Calculated properties

[r²SCAN ΔSCF on r²SCAN+rVV10 geometries] hydroxylated monoclinic HfO2(-111), with 2.3 terminal OH and 2.3 bridging OH per nm², I atom (in HHfI2O; bonded to Hf, and to Hf of the surface; accepting an H bond from O) of the adsorbed product of the step O-HfI3* + H2O → O-HfI2(OH)* + HI (earlier: HfI4 binds at O-H and loses I as HI), coverage 0.76 per nm² (remark: not checked against measurements; the product may have lower forms): I 3d5/2 binding energy shift relative to I bonded to Hf in gas-phase HfI4 = -2.04 eV, I 3d5/2 XPS shift due to initial-state effects, relative to Hf-bound I in HfI4 vapor = -1.05 eV, final-state term of ΔBE(I 3d5/2) vs. gas-phase HfI4 (reference I bonded to Hf) = -0.99 eV
[LAK ΔSCF on r²SCAN geometries] a-InGaZnO (In:Ga:Zn = 5:1:6), Zn atom (neighbours O at 1.97, 2.00, 2.09 and 2.19 Å; H at 1.82 Å; nearest metal In at 3.02 Å; 1.82 Å from the defect) at an O vacancy holding two H (charge 0; as two H on metals; the missing O was bonded to 1 In and 3 Zn; nearest metals Zn at 1.9 Å, Zn at 1.9 Å, In at 2.1 Å, Zn at 2.2 Å and In at 3.6 Å) (remark: not checked against measurements; a learned potential made the glass): Zn 2p BE shift vs. mean Zn BE of the defect-free film = -0.13 eV
[scalar-relativistic Hartree-Fock] tellurium–barium neutral-atom pair in isolation, ΔE = E_pair − ΣE_atom, lowest electronic state identified (remark: not checked against measurements): potential energy of interaction with the atoms 1.4 Å apart = 83.83 eV, potential energy of interaction with the atoms 1.5 Å apart = 60.08 eV, potential energy of interaction with the atoms 1.6 Å apart = 43.19 eV, potential energy of interaction with the atoms 1.8 Å apart = 22.14 eV, potential energy of interaction with the atoms 2 Å apart = 10.84 eV, potential energy of interaction with the atoms 2.2 Å apart = 4.395 eV
[rev-vdW-DF2] transition state for diffusion of H into the Ni-terminated δ-Ni2Si(100) surface, axes b < a < c, 1.9 H atoms/nm², between its most stable site up to 2.15 Å deep and that 2.15 to 4.3 Å deep: lower of the two H vibrational frequencies perpendicular to the path (host atoms fixed) = 920 cm^-1, ν⊥(H) (higher of two modes perpendicular to the path, fixed host) = 1862 cm^-1
[HSE06 on r²SCAN geometries] a-InGaZnO (In:Ga:Zn = 1:1:2), O atom (bonded to 2 In and 2 Zn; 3.93 Å from the defect) at interstitial H (charge +1; as a hydroxyl; nearest metals Ga at 2.4 Å, Zn at 2.5 Å, Ga at 3.2 Å, In at 3.3 Å and In at 3.6 Å) (remark: such values missed their lab check; a learned potential made the glass): ¹⁷O quadrupole coupling constant (C_Q) = 3.33 MHz
[DD-RSH-CAM] alpha-quartz SiO2 [P3221], interstitial Ag (remark: a lower state may be missing; less sure for a partly filled d or f shell; the host's gap may be too wide; this method missed its lab check): (+/−) charge transition level above the VBM = 8.48 eV, (+/−) charge transition level below the CBM = 2.44 eV
[transition-state theory on HSE06-D3(BJ)//r²SCAN+rVV10] 2×1-reconstructed Si(100) with both atoms of each dimer terminated by one H apiece, reaction Si-H* + HfCl4 → Si-HfCl3* + HCl, lateral cell area 1.18 nm², under 10 Pa of gas (remark: r2SCAN+rVV10 missed its lab check on sticking probabilities; with estimated vibrations): log10 of the rate constant from the adsorbed state in s⁻¹ at 250 °C = -3.5
[HSE] B-ditantalum pentoxide [C2/c, monoclinic], silicon replacing oxygen, Wyckoff 4e, CN = 2 (Ta), ⟨d⟩ = 1.91 Å, μ = μ(pure element) for each species (remark: a lower state may be missing; an unsure finite-size correction; not checked against measurements): formation energy with the Fermi level at midgap = -2.15 eV, energetically most favorable charge state, Fermi level halfway between VBM and CBM = 6 e, formation energy at the VBM for charge state +6 = -16.43 eV
[PBE0-D3(BJ)//ωB97X-D3(BJ)] H atom loss on electron ionization of gaseous CH2SiH3 leaving a rearranged SiH3CH⁺ cation and 2 free electrons, parent molecule: silylmethyl radical (remark: not checked against measurements): thermodynamic threshold (T = 0 K) = 11.01 eV
[LC-ωPBE-D3(BJ)/SMD//B3LYP-D4] Si–C acid hydrolysis by H3O⁺(aq) in SiC or SiCO modeled as a Si(OH)3-CH2SiH3 cluster, 1 further explicit water, etchant at 1 mol/L, dissociative path (remark: this method missed its lab check; no saddle was found, so a constrained structure stands in for it; with so few waters the separated reactants lie too high, so the etchant seems too reactive): Gibbs energy of the second transition state relative to the separated reactants (Si-C breaks, 25 °C) = 151.8 kJ/mol, Gibbs free energy of TS3 (Si-O bond formation) relative to the separated reactants at 25 °C = 125.8 kJ/mol
[r²SCAN] a-InGaZnO (In:Ga:Zn = 1:1:4), Zn atom (bonded to 4 O at 1.94 to 1.99 Å), quenched, defect-free, sample ID 1 (remark: such values missed their lab check; a learned potential made the glass): zinc-67 quadrupolar coupling C_Q = 14.8 MHz, ηQ = 0.79
[r²SCAN-D4//ωB97X-D3(BJ)] gas-phase dissociative electron attachment e⁻ + SnMeI2 → SnI2⁻ + CH3 (remark: not checked against measurements): thermodynamic threshold (T = 0 K) = -0.92 eV
[RPBE//rev-vdW-DF2] CH3CH2C(ads) → CH3CHC(ads) + H(ads) on Al-terminated Al3Ta(110) (remark: not checked against measurements): energy of reaction with all species adsorbed separately = 0.49 eV
[scalar-relativistic r²SCAN] phosphorus–silver neutral-atom pair in isolation, lowest electronic state obtained, classical binary collision, repulsive part of the potential only, phosphorus on silver at rest, incident energy in the lab frame (remark: not checked against measurements): nuclear stopping cross-section Sn(E) at E = 129 eV = 165 eV Å², nuclear stopping cross-section Sn(E) at E = 386 eV = 311 eV Å², nuclear stopping cross-section Sn(E) at E = 1287 eV = 539 eV Å², nuclear stopping cross-section Sn(E) at E = 3861 eV = 780 eV Å²
[binary-encounter-Bethe (BEB) theory on Hartree-Fock orbitals with an ωB97M-V threshold] gaseous Ge2H6, name: digermane (remark: not checked against measurements): total electron-impact ionization cross section Q_ion(100 eV) = 8.46 Å², total electron-impact ionization cross section Q_ion(200 eV) = 6.16 Å², total electron-impact ionization cross section Q_ion(500 eV) = 3.38 Å², total electron-impact ionization cross section Q_ion(1000 eV) = 1.99 Å²
[r²SCAN] Au [Fm-3m] (remark: not checked against measurements): bulk Sharvin conductance per unit area in the [10-1] direction at 300 K = 0.902 ×10¹⁵ S/m²
[r²SCAN-D4//ωB97X-D3(BJ)] ionizing collision of an electron with a free NbH2 molecule producing NbH + H⁺ + 2e (remark: not checked against measurements): thermodynamic threshold (T = 0 K) = 16.23 eV
[ωB97M-V/SMD//B3LYP-D4] the second transition state in the aqueous cleavage of the Si-H bond of SiH(SiH3)2-H (a cluster model of silicon) by F⁻, 3 further explicit waters, etchant at 1 mol/L, associative path; at this point: Si-H breaks and H transfer: Wiberg bond index of the Si–H bond to the leaving group = 0.15, central Si atomic charge (IAO) = 0.67 e, intrinsic atomic orbital (IAO) charge of the departing hydrogen = -0.22 e
[r²SCAN+rVV10] Ti/InSe monolayer with one upper-face Se monovacancy (one Ti atom, no substrate), as adsorbed, bottom-side approach (remark: this method missed its lab check): out-of-plane position relative to the sheet center plane = -3.15 angstrom
[scalar-relativistic MP2] sulfur–hafnium neutral-atom pair in isolation, ΔE = E_pair − ΣE_atom, lowest electronic state identified (remark: not checked against measurements; lacks spin-orbit coupling, which matters here): potential energy of interaction with the atoms 1.8 Å apart = -3.686 eV, potential energy of interaction with the atoms 2 Å apart = -6.042 eV
[B3LYP-D4/C-PCM] the second intermediate in the aqueous cleavage of the Ge-Ge bond of Ge(GeH3)(OH)2-GeH3 (a cluster model of germanium) by H2F3⁻, 3 further explicit waters, etchant at 1 mol/L, associative path; at this point: with the bond broken and a new group on the center: d(Ge–Ge) for the bond to the leaving group = 4.078 angstrom, interatomic distance between Ge and F in the new bond = 1.789 angstrom, bond angle between the newly attached and departing groups = 148 °
[a collision-limit estimate on ωB97M-V//PBE0-D3(BJ)] gas-phase reaction GaCl2(SH) → GaCl2 + SH (remark: not checked against measurements): log₁₀ of the upper-bound high-pressure-limit rate coefficient in s⁻¹ at 200 °C = -19.1, log₁₀ of the upper-bound high-pressure-limit rate coefficient in s⁻¹ at 300 °C = -12.7, log₁₀ of the upper-bound high-pressure-limit rate coefficient in s⁻¹ at 400 °C = -8.3
[DD-RSH-CAM] disilicon dinitride oxide [Cmc21, orthorhombic], strontium replacing silicon (remark: the host's gap may be too wide): (3+/2+) charge transition level above the VBM = 1.05 eV, (3+/2+) charge transition level below the CBM = 7.05 eV
[r²SCAN] Si dangling bond (backed by two Ge and one Si) with added Cl near the interface of HfO2/SiO2 on Si0.75Ge0.25(001) strained to Si, 0.6 Å inside Si0.75Ge0.25 from its lower (001) interface with SiO2 (interface 4) (remark: one site in one model; the site was built around H, so may be tight; a lower structure may be missing; not checked against measurements): binding energy Eb referenced to an isolated Cl atom, positive for a bound state, with the defect charge unchanged at 0 = 3.23 eV, energy cost of removing the bound Cl as a free atom with the Fermi energy at the valence band edge Ev of Si0.75Ge0.25 = 3.23 eV, Cl binding energy relative to the gas-phase atom (positive when bound, EF midway between the VBM and CBM of Si0.75Ge0.25) = 3.22 eV, energy released on binding a free Cl atom with the Fermi level at the bottom of the Si0.75Ge0.25 conduction band = 2.94 eV
[ωB97M-V/C-PCM//B3LYP-D4] Si-O bond breaking by H2SO4(aq) in SiO2 modeled as a SiF3-OSiH3 cluster, explicit solvation by 3 extra waters, 1 molar etchant in preassociated form, associative channel (remark: this method missed its lab check): ΔG‡ at 25 °C (maximum rise in G from the reactants or any prior minimum) = 67.0 kJ/mol, log10 of the Eyring rate constant per bond (s⁻¹) at 25 °C and 1 M preassociated etchant = 1.1
[HSE06 on r²SCAN+rVV10 geometries] free-standing (-111) slab of monoclinic (P21/c) ZrO2 with 4 cation layers, zero adsorbate coverage (remark: not checked against measurements; the k-mesh can miss a band edge): ionization energy averaged over both surfaces = 7.54 eV, electron affinity averaged over both surfaces = 2.48 eV, calculated Eg (counting any surface states) = 5.05 eV
[HSE] an O vacancy in amorphous In-Zn oxide (In:Zn = 1:5), mean over 8 sites with 4 Zn around the O site (remark: a learned potential made the glass; probably too shallow; leaves out levels buried in the valence band; some of its traps are shallow in r2SCAN, and may ionise in a larger cell): ε_def − E_CBM (occupied Kohn-Sham level), q = 0 = -0.93 eV
[scalar-relativistic PBE0] chlorine–cesium neutral-atom pair in isolation, lowest state found, impact parameter b = 0, vs. Ecm (remark: not checked against measurements): closest-approach distance at 1 eV = 2.024 angstrom, closest-approach distance at 3 eV = 1.937 angstrom, closest-approach distance at 10 eV = 1.741 angstrom, closest-approach distance at 30 eV = 1.473 angstrom, closest-approach distance at 100 eV = 1.157 angstrom, closest-approach distance at 300 eV = 0.860 angstrom
[rev-vdW-DF2] reaction Al(N(CH3)2)(C2H5)* → Al(N(CH3)2)* + C2H5* on Al/Sc-terminated Al3Sc(111) (remark: this method missed its lab check): activation barrier relative to the adsorbed reactant = 1.31 eV
[transition-state theory on r²SCAN+rVV10] bare Ir(111) surface, reaction Ru(tmm)(CO)3 → C7H5O3Ru* + H* (by C-H scission; Ru(tmm)(CO)3 = tricarbonyl(trimethylenemethane)ruthenium), lateral cell area 1.02 nm², under 10 Pa of gas (remark: this method missed its lab check on sticking probabilities; assumes that the H is carried off; the adsorbed molecule has a nearly broken bond; with estimated vibrations): log10 of the net rate per site in s⁻¹ at 150 °C, for this reaction in the absence of competing ones = 4.2, log10 of the net rate per site in s⁻¹ at 250 °C, for this reaction in the absence of competing ones = 4.2, log10 of the net rate per site in s⁻¹ at 350 °C, for this reaction in the absence of competing ones = 4.1, log10 of the net rate per site in s⁻¹ at 450 °C, for this reaction in the absence of competing ones = 4.1
[ωB97M-V//ωB97X-D3(BJ)] removal of one fluorine atom from an isolated SiF2(OH)2 molecule to leave SiF(OH)2 (remark: not checked against measurements): bond dissociation energy at 0 K = 7.06 eV
[r²SCAN] non-crystalline InGaZnO4, Ga atom (bonded to 4 O; 3.08 Å from the defect) at interstitial H (charge -1; as a hydroxyl; nearest metals Zn at 2.2 Å, Ga at 2.4 Å, Ga at 2.6 Å, In at 2.7 Å and Ga at 3.1 Å) (remark: not checked against measurements; a learned potential made the glass; the structure isn't a minimum in HSE06; metals trap two of the electrons, and in HSE06 such forms are almost never as stable as charge +1; includes a lasting rearrangement of the glass; without the cell's charged background, about 0.2 eV higher per unit of positive charge; with the core hole its sign may differ): Ga 1s XPS binding energy shift (initial-state approximation) referenced to the mean of all Ga sites in the defect-free film = 0.26 eV, Ga 1s binding energy shift without final-state effects, relative to the same atom in the absence of the defect = 0.67 eV